Computed values

Within HSE06, Lu₄Sr₃O₉ in R3, rhombohedral is found to have a computed band gap Eg of 4.99 eV.

The (111) surface of Sc2Ni6B in Fm-3m (8.6 Å film) was studied in r2SCAN, where its avg. NN distance rNN equals 2.095 angstrom, its film thickness (nucleus to nucleus) equals 6.737 angstrom and its shortest interatomic contact equals 1.932 angstrom.

A neutral Rh-on-Ti antisite (next to 8 Ti) in Ti5Rh3 in Im-3m (32-atom cell) was studied in OFR2, where its density of electronic states g(E) within roughly 0.4 eV on either side of the Fermi level equals 1.031 states/eV per atom.

A two-dimensional crystal of Ti₂Hf₃S₄Se₆ was studied in HSE06, where its ionization potential (IP) equals 6.06 eV.